DFT results

| compound | system | functional | remark | solution energy (taking up monoclinic HfO2 and giving off monoclinic ZrO2) [eV per Hf] |
|---|---|---|---|---|
| free-standing ZrO2 slab (parent phase: polar orthorhombic Pca21, orientation: (001), cation layers: 6) | polar c axis, 1×2 cell, 2 OH⁻ on the P+ face, 2 H⁺ on the P− face and 1 Hf_Zr per 53 Å², Hf in the P− surface cation layer | one-shot HSE06 on r²SCAN+rVV10 orbitals and geometries | not checked against measurements | 0.029 |